HISS+SOC gives SrRhP (space group No. 194) a calculated VBM–CBM gap of 0.00 eV.
HSE06 gives LaYO3 (space group Imma) a volume of 15.4 Å³/atom.